Calculated properties

[HSE06 ΔSCF on r2SCAN geometries] amorphous Ga-Zn oxide (Ga:Zn = 1:1), O atom (neighbours Ga at 1.82 Å (which has 4 O), Ga at 1.93 Å (5 O), Zn at 2.01 Å (4 O); 1.91 Å from the defect) at an O vacancy (charge +2; the missing O was bonded to 2 Ga and 1 Zn; nearest metals Zn at 2.1 Å, Ga at 2.1 Å, Ga at 2.5 Å, Ga at 3.1 Å and Ga at 3.7 Å) (remark: not checked against measurements; a learned potential made the glass; includes a lasting rearrangement of the glass; without the cell's charged background, about 0.2 eV higher per unit of positive charge): O 1s XPS binding energy shift vs. the mean over O atoms in the defect-free film = 0.27 eV
[HSE06 ΔSCF] orthorhombic HfO2(100) on amorphous Al2O3, O atom (bonded to 3 Al at 1.83 to 1.92 Å and 1 Hf at 2.38 Å; 0.8 Å into the amorphous Al2O3 from the interface) in a stack (remark: atoms' shifts narrowly missed their lab check; one small model of the interface): oxygen 1s binding energy minus its average over the interior of the amorphous Al2O3 layer = 0.10 eV
[r2SCAN ΔSCF on r2SCAN+rVV10 geometries] bare Rh(111), O atom (in C5H7CuO2; bonded to C and Cu; one of 2 alike) of the adsorbed product of the step Cu(acac)2 → Cu(acac)* + acac*, coverage 1.01 per nm² (remark: not checked against measurements; the product may have lower forms): XPS chemical shift of O 1s vs. O bonded to 2 H in H2O(g) (adsorbate-free surface work function added) = -3.88 eV, O 1s binding-energy shift excluding final-state relaxation, with the pre-adsorption surface work function added (reference: O bonded to 2 H in gas-phase H2O) = 1.10 eV, final-state (FS) term of the O 1s CLS (ref. O bound to 2 H in H2O gas, adsorbate-free surface WF added) = -4.98 eV
[r2SCAN ΔSCF on HSE06 geometries] SiO2 on Si0.5Ge0.5(001) strained to Si, O atom (bonded to 2 Si at 1.63 to 1.65 Å with an angle of 132°; 3.3 Å from the defect's centre; 1.8 Å into the amorphous SiO2 from the interface) at an O vacancy (charge 0; 0.4 Å into the Si0.5Ge0.5 from the interface) in a stack (remark: atoms' shifts narrowly missed their lab check; one small model of the interface; the alloy is an ordered stand-in): O 1s binding energy shift relative to the average inside the defect-free amorphous SiO2 = -0.78 eV
[r2SCAN ΔSCF on HSE06 geometries] HfO2/SiO2 on Si0.75Ge0.25(001) strained to Si, O atom (bonded to 2 Si at 1.61 to 1.65 Å with an angle of 143°; 4.2 Å from the defect's centre; 0.6 Å into the amorphous SiO2 from the Si0.75Ge0.25/SiO2 interface at the channel's upper face) at a Si vacancy with added H (charge -1; 2.6 Å into the Si0.75Ge0.25 from the Si0.75Ge0.25/SiO2 interface at the channel's upper face) in a stack (remark: atoms' shifts narrowly missed their lab check; one small model of the interface; the alloy is an ordered stand-in): ΔBE (O 1s, same atom, with defect minus without) = -0.21 eV
[HSE06 ΔSCF on r2SCAN+rVV10 geometries] hydroxylated hexagonal La2O3(0001) (10.0 OH/nm²), surface O atom (bonded to 2 H and La; donating 2 H bonds to O; 0.5 Å above the adsorbate-free surface's top heavy atom) beside reacted acetylacetone (enol) (split into C5H7O2 (on La) and H (on O)), adsorption density 0.83 nm⁻² (remark: its lab check passed, but had no case like this; one of several forms of this termination; the surface is metastable, as it has a lower form; the substrate's O line converged slowly; other products may be lower; a little less sure, as it converged slowly): XPS chemical shift of O 1s from the substrate component = 4.42 eV
[HSE06 ΔSCF on r2SCAN geometries] amorphous In-Ga-O with In:Ga = 2:1, O atom (neighbours Ga at 1.84 Å (which has 4 O), In at 2.18 Å (6 O), In at 2.26 Å (5 O); 2.58 Å from the defect) at interstitial H (charge -1; as H on metal; nearest metals Ga at 1.6 Å, In at 2.5 Å, In at 2.8 Å, In at 3.0 Å and Ga at 3.2 Å) (remark: not checked against measurements; a learned potential made the glass; usually not the lowest form at this charge; without the cell's charged background, about 0.2 eV higher per unit of positive charge): O 1s XPS binding energy shift vs. the mean over O atoms in the defect-free film = 0.08 eV
[r2SCAN ΔSCF] amorphous InGaZnO_x (In/Ga/Zn molar ratio 10/1/1), O atom (neighbours In at 2.13 Å (which has 6 O), In at 2.16 Å (6 O), In at 2.28 Å (6 O), In at 2.30 Å (6 O)), melt-quench model no. 6, without defects (remark: not checked against measurements; a learned potential made the glass): O 1s XPS binding energy shift vs. the mean over O atoms in the defect-free film = -0.31 eV
[HSE06 ΔSCF on r2SCAN geometries] amorphous In-Ga-O with In:Ga = 3:1, O atom (neighbours In at 2.05 Å (which has 5 O), In at 2.08 Å (5 O), In at 2.12 Å (6 O)), melt-quench model no. 5, without defects (remark: not checked against measurements; a learned potential made the glass): O 1s XPS binding energy shift vs. the mean over O atoms in the defect-free film = -0.27 eV
[HSE06 ΔSCF on r2SCAN geometries] amorphous InGaZnO_x (In/Ga/Zn molar ratio 1/3/6), O atom (neighbours Zn at 1.93 Å (which has 4 O), Zn at 1.95 Å (4 O), Zn at 1.98 Å (3 O), Zn at 2.17 Å (5 O); 3.12 Å from the defect) at interstitial H (charge -1; as H on metal; nearest metals Zn at 1.6 Å, In at 2.2 Å, Zn at 2.6 Å, Ga at 2.7 Å and Ga at 3.1 Å) (remark: not checked against measurements; a learned potential made the glass; usually not the lowest form at this charge; includes a lasting rearrangement of the glass; without the cell's charged background, about 0.2 eV higher per unit of positive charge): O 1s XPS binding energy shift vs. the mean over O atoms in the defect-free film = -0.17 eV
[LAK ΔSCF on r2SCAN geometries] amorphous InGaZnO_x (In/Ga/Zn molar ratio 5/1/6), O atom (neighbours Zn at 1.89 Å (which has 4 O), Ga at 1.95 Å (5 O), In at 2.14 Å (5 O); 2.35 Å from the defect) at interstitial H (charge -1; as H on metal; nearest metals Zn at 1.6 Å, In at 2.0 Å, Zn at 2.4 Å, Zn at 2.6 Å and Zn at 3.2 Å) (remark: not checked against measurements; a learned potential made the glass; usually not the lowest form at this charge; includes a lasting rearrangement of the glass; without the cell's charged background, about 0.2 eV higher per unit of positive charge): O 1s XPS binding energy shift vs. the mean over O atoms in the defect-free film = -0.68 eV
[r2SCAN ΔSCF] amorphous InGaZnO_x (In/Ga/Zn molar ratio 1/4/1), O atom (neighbours Ga at 1.85 Å (which has 4 O), Ga at 1.86 Å (4 O), In at 2.23 Å (5 O); 2.84 Å from the defect) at an O vacancy holding one H (charge +1; as H on metal; the missing O was bonded to 1 In and 2 Ga; nearest metals Ga at 2.1 Å, In at 2.5 Å, Ga at 2.6 Å, Ga at 3.2 Å and Ga at 3.4 Å) (remark: not checked against measurements; a learned potential made the glass; without the cell's charged background, about 0.2 eV higher per unit of positive charge): O 1s XPS binding energy shift vs. the mean over O atoms in the defect-free film = 0.67 eV
[r2SCAN ΔSCF] amorphous InGaZnO_x (In/Ga/Zn molar ratio 2/1/1), O atom (neighbours Ga at 1.84 Å (which has 4 O), Ga at 1.90 Å (4 O), In at 2.14 Å (5 O); 2.1 Å from the defect) at an O vacancy (charge +2; the missing O was bonded to 1 In, 2 Ga and 1 Zn; nearest metals In at 1.9 Å, Ga at 2.2 Å, Zn at 2.2 Å, Ga at 2.3 Å and Zn at 2.9 Å) (remark: not checked against measurements; a learned potential made the glass; without the cell's charged background, about 0.2 eV higher per unit of positive charge): O 1s XPS binding energy shift vs. the mean over O atoms in the defect-free film = 0.65 eV
[HSE06 ΔSCF] a-HfO2/a-InGa3Zn2O8 stack, O atom (bonded to 1 Zn at 1.93 Å and 2 Hf at 2.02 to 2.15 Å; 3.5 Å from the defect's centre; 1.9 Å into the amorphous HfO2 from the interface) at an O vacancy (charge 0; 1.1 Å into the amorphous HfO2 from the interface) in a stack (remark: atoms' shifts narrowly missed their lab check; one small model of the interface): ΔBE (O 1s, same atom, with defect minus without) = -0.11 eV
[RPBE ΔSCF on r2SCAN+rVV10 geometries] pristine Mo(110), O atom (bonded to 3 Mo of the surface; one of 2 alike) of reacted SO2 (split into 2 × O (on Mo) and S (on Mo)), adsorption density 0.89 nm⁻² (remark: not checked against measurements; other products may be lower): ΔBE(O 1s) vs. O bonded to S in SO2(g) (adsorbate-free surface work function Φ added) = -5.03 eV
[LAK ΔSCF on r2SCAN geometries] amorphous In-Ga-O with In:Ga = 1:5, O atom (neighbours Ga at 1.87 Å (which has 4 O), Ga at 1.93 Å (4 O), Ga at 1.95 Å (5 O); 2.26 Å from the defect) at an O vacancy (charge 0; the missing O was bonded to 1 In and 2 Ga; nearest metals Ga at 1.6 Å, Ga at 2.1 Å, In at 2.2 Å, Ga at 3.0 Å and Ga at 3.3 Å) (remark: not checked against measurements; a learned potential made the glass): O 1s XPS binding energy shift vs. the mean over O atoms in the defect-free film = 0.38 eV